1. YInO3 in R3c: DFT (PBEsol) Debye temperature Θ_D from the average sound velocity 425.6 K
2. rhombohedral Al₂B₃P₅ in R3m, #160: DFT (PBEsol) density ρ 2.695 g/cm^3, mean nearest-neighbor separation 2.042 Å, a-axis length 3.432 Å, lattice parameter c 43.72 Å, mean first-shell distance ⟨R⟩ for the P site 2.036 Å